Calculated properties

bare W(110) slab, reaction MoOCl4 → MoOCl3* + Cl* at a full inhibitor layer of butanethiol (bound by BuSH → C4H9S* + ½ H2; 6.1 per nm²), less one molecule per cell,, 1.48 nm² cell, gas at 10 Pa by transition-state theory on r²SCAN+rVV10 (remark: not checked against measurements; from a constrained structure, not a true saddle; other bonds change too; the inhibitors move aside, over an unknown barrier; the reference layer relaxed to a lower form; with estimated vibrations) → Arrhenius activation energy of the reaction from the adsorbed state (400 °C) 0.28 eV, log10 of the prefactor of the reaction from the adsorbed state in s⁻¹ (400 °C) 13.2, log10 of the rate constant of the reaction from the adsorbed state in s⁻¹ (400 °C) 11.1, log10 of the reverse rate constant in s⁻¹ (400 °C) 8.8, log10 of the forward rate per site in s⁻¹, ignoring the reverse reaction (400 °C) 4.1
Si(110), with one H on each top Si atom, reaction Si-H* + MoOCl4 → Si-MoOCl3* + HCl, 1.25 nm² cell by rev-vdW-DF2//r²SCAN+rVV10 (remark: r2SCAN+rVV10 missed its lab check on barriers; a lower path may exist; a spin crossing wasn't calculated; an electron probably moves on adsorption; its electronic state is in doubt) → activation barrier (from the adsorbed state) 1.48 eV
bare Cu(111), reaction HfCp(OMe)3 → Hf(C5H5)(OMe)2* + OMe* (HfCp(OMe)3 = (cyclopentadienyl)trimethoxohafnium) at a full inhibitor layer of acetic acid (bound by AcOH → C2H3O2* + ½ H2; 6.7 per nm²), less one molecule per cell,, 1.48 nm² cell by r²SCAN+rVV10 (remark: not checked against measurements; the inhibitors move aside, over an unknown barrier) → transition-state energy (relative to the separated reactants) 0.06 eV, activation barrier (from the adsorbed state) 0.88 eV, shift of the transition-state energy by the inhibitor (inhibited less uninhibited surface, each at its best site) 0.81 eV, reaction energy (from the separated reactants to the adsorbed products) -0.91 eV
β-Si3N4(0001) with 6.0 OH and 6.0 NH per nm², carrying the product of O-H* + Ru(EtCp)(NC4H4) → O-Ru(EtCp)* + pyrrole, H2 adsorbed, 1.50 nm² cell by ωB97M-V//r²SCAN+rVV10 (remark: not checked against measurements; the slab has a lower form) → molecular adsorption energy (negative if bound) -0.59 eV